DFT results

Compound, Space group, Functional, Result
InW2O2F6, "Cm, monoclinic", r²SCAN+U, Bader volume averaged over In sites 27.7 Å³; Bader volume averaged over W sites 11.0 Å³; Bader volume averaged over O sites 14.1 Å³; Bader volume averaged over F sites 14.7 Å³
C9H9BrN2O4, "P-1, triclinic", r²SCAN+rVV10, principal EFG component Vzz at the Br site 78.1 ×10²¹ V/m²; EFG asymmetry parameter η at the Br site 0.08; Br quadrupolar coupling magnitude 583 MHz; position of the highest-frequency peak in the bromine NQR spectrum 292 MHz
CsRbZnSn, "P2_1/m, monoclinic", r2SCAN meta-GGA, heat of formation -0.25 eV/atom
CoSb2F8, "C2/m, monoclinic", r²SCAN+U+rVV10, Sb quadrupolar coupling magnitude 474 MHz; position of the highest-frequency peak in the antimony NQR spectrum 138 MHz
Ti2FeNiPt2Ga2, "P-4m2, tetragonal", r2SCAN meta-GGA, Ga quadrupolar coupling magnitude 3.14 MHz; position of the highest-frequency peak in the gallium NQR spectrum 1.68 MHz
SrMg2Zn2Ga2, "R-3m, rhombohedral", r2SCAN meta-GGA, "unscreened free-carrier plasma energy ħω_p 4.32 eV; minimum principal-axis bare plasma energy ħω_p,min 2.99 eV; lowest plasmon frequency 11.83 eV; solar-weighted absorptance of an optically thick sample 44 %; daylight transmittance of a 10 nm film 15 %; width of the hyperbolic frequency range 0.00 eV"
RbCrTeO6, "P312, trigonal", r2SCAN meta-GGA, heat of formation -1.55 eV/atom
Sr3Mg2Al4, "C2/m, monoclinic", r2SCAN meta-GGA, electronic density of states at the Fermi level N(EF) 0.47 per eV per atom